First-principles data

We ran vdW-DF3-opt1 on neutral As on the Nb site (site 1 of 6) in TaNb3AsP3 (Cm, No. 8) (32-atom supercell, referenced to the pure elements) (remark: doubtful: it includes the strain energy of another functional's geometry) and found that its formation enthalpy is 4.42 eV.

We ran r2SCAN+rVV10 on a neutral Te vacancy (site 2 of 4) in Mg3Zn5Se4Te4 (Pm, No. 6) (32-atom supercell, referenced to the pure elements) (remark: doubtful: it includes the strain energy of another functional's geometry) and found that its formation enthalpy is 3.65 eV.

When a neutral Al vacancy (site 2 of 5) in ZnGa3Al12 (P4/mmm, No. 123) (32-atom supercell, referenced to the pure elements) is calculated with SOGGA (remark: doubtful: it includes the strain energy of another functional's geometry), the formation enthalpy is 0.40 eV.

We ran HSE06 hybrid DFT on a neutral Ni vacancy (11-fold site) in HfNi6Si4 (P-6m2, No. 187) (33-atom supercell, referenced to the pure elements) (remark: doubtful: it includes the strain energy of another functional's geometry) and found that its formation enthalpy is 1.91 eV.

We ran MS-B86bl on a neutral O vacancy (6-fold site) in Na6S2O9 (I4/mmm) (34-atom cell, from the pure elements) (remark: doubtful: it includes the strain energy of another functional's geometry) and found that its formation enthalpy is 5.02 eV.

When a neutral O vacancy (next to 3 Sc and 3 Zn) in Sc2Zn2O5 (P-3m1) (36-atom cell, from the pure elements) is calculated with r2SCAN meta-GGA, the formation enthalpy is 5.44 eV.

We ran mBEEF on a neutral Ga vacancy (site 4 of 6) in Ga6Al2N3As5 (P1, No. 1) (32-atom supercell, referenced to the pure elements) (remark: doubtful: it includes the strain energy of another functional's geometry) and found that its formation enthalpy is 2.06 eV.

When a neutral Sb vacancy in Zr5Sb3P (P63/mcm, No. 193) (36-atom supercell, referenced to the pure elements) is calculated with BEEF-vdW (remark: doubtful: it includes the strain energy of another functional's geometry), the formation enthalpy is 3.00 eV.

We ran HSE06 hybrid DFT on neutral Ag on the Cu site (12-fold site) in Ag2Cu (P-3m1, No. 164) (36-atom cell, Cu-rich growth conditions) (remark: doubtful: it includes the strain energy of another functional's geometry) and found that its formation enthalpy is -0.10 eV.

We ran GAM on a neutral Ru vacancy in MgNbRuIr (F-43m) (32-atom cell, from the pure elements) and found that its formation enthalpy is 3.24 eV.

We ran DFT (PBEsol) on a neutral Ga vacancy in V6PtGa (Pm-3, No. 200) (32-atom supercell, referenced to the pure elements) and found that its formation enthalpy is 3.91 eV.

We ran r2SCAN meta-GGA on a neutral S vacancy (next to 1 Hf and 2 V) in a sheet of Hf2VS4Te2 (27-atom supercell, referenced to the pure elements) (remark: doubtful) and found that its formation enthalpy is 1.60 eV.